Calculated properties

BaMoO6Se(0 1 1) (space group P21/c) (O termination above half a plane of O and O, from the bulk band edges) was studied in DFT-HSE06, where its ionization potential equals 7.69 eV.
Within DFT-r2SCAN, the (110) surface of Rb3AuPb4 (space group Pmmn) (ending in half a plane of Rb over Rb and Pb, from the bulk band edges) is found to have an ionization potential of 2.34 eV.
Within DFT-HSE06, Sr2PO3N(1 0 1) (space group Pnma) (2 O termination above Sr, from the bulk band edges) is found to have an ionization potential of 5.11 eV.
farringtonite-type MgCo2P2O8(0 1 0) (half a plane of Mg termination above O, from the bulk band edges) was studied in r²SCAN+U, where its ionization potential equals 6.63 eV.
Within DFT-r2SCAN, Ba2CuO6H6(0 1 0) (space group P21/c) (H termination above half a plane of O4H2 and BaH, from the bulk band edges) is found to have an ionization potential of 4.64 eV.
Ca2SeS(10-17) (space group R-3m) (half a plane of S termination above Ca, from the bulk band edges) was studied in DFT-r2SCAN, where its ionization potential equals 5.28 eV.
Within r²SCAN+U, CoCaSrF7(1 0 0) (space group Pnma) (F termination above CaF4, from the bulk band edges) is found to have an ionization potential of 8.41 eV.
stannite SnCdCu2S4(0 0 1) (half a plane of Cu termination above 2 S, from the bulk band edges) was studied in DFT-HSE06, where its ionization potential equals 5.52 eV.